Computed values

| Compound | Space group | Theory | Average volume per atom [Å3/atom] |
|---|---|---|---|
| FeGeO$_{4}$H | Cc | r2SCAN | 8.7 |